* ZnIn₄P₄S (space group R3m): Boltzmann equation in r2SCAN+rVV10 coherence fraction κC/(κP + κC) at 300 K from r2SCAN BTE calculations 0.81 %, κL,max/κL,min at 300 K (r2SCAN, BTE) 1.10, minimum over directions of the lattice thermal conductivity κl at 300 K from r2SCAN Boltzmann transport 11.58 W m-1 K-1, average phonon linewidth-to-frequency ratio at 300 K from the Boltzmann transport equation with r2SCAN 1.48 %, average κL at 300 K (BTE, r2SCAN) 11.95 W m-1 K-1, direction-averaged lattice thermal conductivity κL for 20 nm grains at 300 K from dispersion-corrected r2SCAN 2.44 W m-1 K-1